Calculated properties

| compound | system | functional | remark | XPS chemical shift of Ga 2p3/2 from the substrate component [eV] |
|---|---|---|---|---|
| amorphous InGaZnO4 with a surface OH density of 6.9 nm⁻² | surface Ga atom (bonded to 5 O; 4.4 Å below the adsorbate-free surface's top heavy atom) beside reacted GaCl3 (split into Cl2Ga (on O) and Cl (on Zn)), surface concentration Γ = 0.86 nm⁻² | HSE06 ΔSCF on r2SCAN+rVV10 geometries | its lab check passed, but had no case like this; one small patch, and a learned potential made the glass; the surface is metastable, as it has a lower form; other products may be lower | 0.21 |